DFT results

r2SCAN run on AgAuBr2F3 (P-1, #2) finished: Ag-site μ_spin magnitude (incl. SOC) = 0.21 μB
r²SCAN+rVV10 run on C16H10BrNO2 (P-1) finished: calculated dE_g^dir/d ln V = 1.36 eV, incompressibility K = 10.2 GPa
r2SCAN run on HfZr2AgN (P4/mmm, #123) finished: Hf–N nearest-neighbor distance = 2.20 Å, Zr–N nearest-neighbor distance = 2.23 Å, Zr–Ag nearest-neighbor distance = 3.14 Å
r2SCAN run on LiNbTe3O12 (P2, #3) finished: energy above the ground-state hull = 33 meV atom⁻¹, atomisation energy per atom = 4.34 eV/atom, mass density = 5.21 g/cm^3, ΔE_f with SOC = -1.451 eV/atom
r2SCAN run on Pd14AlSn (P4/mmm) finished: L* = 84, redness (a*) = 2, b* value = 4, C* = 5
r2SCAN run on RbK2Cu3P2 (R-3m, #166) finished: zz component of the P electric-field-gradient tensor in its principal axis system = -0.113 ×10²¹ V/m², η_Q(P) = 0.00
r2SCAN run on BaCaCu2Zn2 (P-3m1, #164) finished: Cu–Zn nearest-neighbor distance = 2.55 Å, Ca–Cu nearest-neighbor distance = 3.05 Å, Ba–Zn nearest-neighbor distance = 3.52 Å
r2SCAN run on BaAg8Zn4 (I4/mmm, #139) finished: density of states at the Fermi energy = 0.38 per eV per atom
r2SCAN run on CaPd2Al3 (P6/mmm, #191) finished: density of states at the Fermi energy = 0.34 per eV per atom
r2SCAN run on TlBa2NbO6 (I4/m, #87) finished: m_n* parallel to the (001) plane = 0.34 m₀, electron effective mass along [001] = 0.36 m₀
r²SCAN+U run on HfGeVO6 (P4_2nm, #102) finished: zz component of the Hf electric-field-gradient tensor in its principal axis system = 17.5 ×10²¹ V/m², η_Q(Hf) = 0.25, magnitude of the Hf quadrupole coupling constant = 1424 MHz, highest Hf NQR frequency = 303 MHz, zz component of the Ge electric-field-gradient tensor in its principal axis system = 2.21 ×10²¹ V/m², η_Q(Ge) = 0.60
r²SCAN+rVV10 run on Se (C2/m) finished: energy above the ground-state hull = 86 meV atom⁻¹, atomisation energy per atom = 2.62 eV/atom, mass density = 5.15 g/cm^3; vs lab value: Se (P3121): cohesive energy = 56.7 kcal/mol; Se (grey, P3121): density = 4810 kg/m³
r2SCAN run on Y2ScGe2 (P4/mbm) finished: plasma frequency = 2.50 eV, rms electron group velocity at E_F = 2.96 ×10⁵ m/s, ρλ = 25.8 ×10⁻¹⁶ Ω m², minimum plasma frequency = 1.78 eV, largest principal plasma frequency = 2.80 eV, ρ × λ (best axis) = 21.2 ×10⁻¹⁶ Ω m²
r2SCAN run on Ca2Pt6Si (C2/m, #12) (remark: metallic, and in good metals electrons carry most of the heat) finished: B/G = 2.77, speed of longitudinal sound waves = 4.19 km/s, transverse acoustic velocity = 2.07 km/s, Debye sound velocity v_D = 2.32 km/s, Debye temperature (Θ_D) = 266 K, lower limit of lattice thermal conductivity = 0.68 W m⁻¹ K⁻¹
r2SCAN run on Pu2PoO6 (P-3m1) finished: valence-band hole effective mass within the ab plane = 5.5 m₀, m*_h,∥c = 47 m₀
r2SCAN run on Ta3Nb (P4/mmm, #123) finished: 450 nm reflectance = 45 %, 550 nm reflectance = 39 %, 633 nm reflectance = 51 %, 650 nm reflectance = 56 %
r2SCAN run on La2MgRh5B2 (P4/mbm, #127) finished: resistivity–mean free path product along the worst axis = 26.8 ×10⁻¹⁶ Ω m²
r2SCAN run on W2N3 (Cm, #8) finished: L* = 71, redness (a*) = -1, b* value = 0.00, C* = 1
r2SCAN run on Au2GaAl6 (Immm, #71) finished: V/N = 18 Å3/atom
r2SCAN run on NaSnClF2 (P2_1/m, #11) finished: energy above the ground-state hull = 14 meV atom⁻¹, atomisation energy per atom = 3.76 eV/atom, mass density = 3.73 g/cm^3, ΔE_f with SOC = -2.278 eV/atom
r2SCAN run on Tl2Np2O7 (C2/m) finished: energy above the ground-state hull = 33 meV atom⁻¹, atomisation energy per atom = 5.43 eV/atom, mass density = 8.48 g/cm^3, ΔE_f with SOC = -2.451 eV/atom
r2SCAN run on SrHf7O15 (P-1, #2) finished: elastic constant C11 = 197 GPa, elastic constant C12 = 139 GPa, elastic constant C13 = 107 GPa, elastic constant C22 = 301 GPa, elastic constant C23 = 97.8 GPa, elastic constant C33 = 371 GPa
r²SCAN+U+rVV10 run on CrOBr (Pmmn, #59) finished: mean Cr spin magnetic moment including the spin polarization it induces = 3 μB
r2SCAN run on AgTi2S4 (C2/m, #12) finished: mass density = 4.12 g/cm^3